First-principles data

Task: estimate the LAK result for PdHf₂ (Fd3̄m, cubic) (r²SCAN geometry) (remark: it has a gap, or nearly one, in some functional, so may be no metal).
Answer: ρ₀λ product (constant mean free path approximation) 40.0 ×10⁻¹⁶ Ω m²

Q: What does LAK give for 6R-calcium digermanide (R3̄m, rhombohedral) (r²SCAN geometry)?
A: The resistivity–mean free path product for transport along a, constant-λ approximation is 121 ×10⁻¹⁶ Ω m², the ρ₀λ product along c (constant mean free path approximation) is 197 ×10⁻¹⁶ Ω m² and the ρ_0λ from the directionally averaged conductivity in the constant-mean-free-path approximation is 139 ×10⁻¹⁶ Ω m².

Q: What does LAK give for Zn₇Ru₉Sb₈ (Fm3̄m, cubic) (r²SCAN geometry)?
A: The ρ₀λ product (constant mean free path approximation) is 40.4 ×10⁻¹⁶ Ω m².

Task: estimate the DFT (PBEsol) result for ZrPdGe (Pnma) (r2SCAN structure, axes b < a < c) (remark: its Fermi surface is small, so slight doping could change this greatly).
Answer: resistivity–mean free path product for transport along a, constant-λ approximation 186 ×10⁻¹⁶ Ω m², (ρ₀λ)_b, constant mean free path 118 ×10⁻¹⁶ Ω m², ρ₀λ product along c (constant mean free path approximation) 195 ×10⁻¹⁶ Ω m² and ρ_0λ from the directionally averaged conductivity in the constant-mean-free-path approximation 158 ×10⁻¹⁶ Ω m²

Task: estimate the DFT (PBEsol) result for L12 zirconium trialuminide (Pm3̄m, cubic) (r²SCAN geometry).
Answer: ρ₀λ product (constant mean free path approximation) 9.53 ×10⁻¹⁶ Ω m²

Q: What does HSE06 hybrid DFT give for Ni₄LaB (P6/mmm, hexagonal) (r²SCAN geometry)?
A: The resistivity–mean free path product for transport along a, constant-λ approximation is 37.2 ×10⁻¹⁶ Ω m², the ρ₀λ product along c (constant mean free path approximation) is 8.97 ×10⁻¹⁶ Ω m² and the ρ_0λ from the directionally averaged conductivity in the constant-mean-free-path approximation is 18.2 ×10⁻¹⁶ Ω m².

Q: What does LAK give for Os₃LuB₂ (P6/mmm, hexagonal) (r²SCAN geometry)?
A: The resistivity–mean free path product for transport along a, constant-λ approximation is 14.7 ×10⁻¹⁶ Ω m², the ρ₀λ product along c (constant mean free path approximation) is 9.85 ×10⁻¹⁶ Ω m² and the ρ_0λ from the directionally averaged conductivity in the constant-mean-free-path approximation is 12.6 ×10⁻¹⁶ Ω m².

Q: What does HSE06 hybrid DFT give for TiS (titanium monosulphide) (P6̄m2, hexagonal) (r²SCAN geometry)?
A: The resistivity–mean free path product for transport along a, constant-λ approximation is 95.6 ×10⁻¹⁶ Ω m², the ρ₀λ product along c (constant mean free path approximation) is 112 ×10⁻¹⁶ Ω m² and the ρ_0λ from the directionally averaged conductivity in the constant-mean-free-path approximation is 100 ×10⁻¹⁶ Ω m².

Q: What does HSE06 hybrid DFT give for fluorite-type lanthanum dihydride (Fm3̄m, cubic) (r²SCAN geometry)?
A: The ρ₀λ product (constant mean free path approximation) is 17.5 ×10⁻¹⁶ Ω m².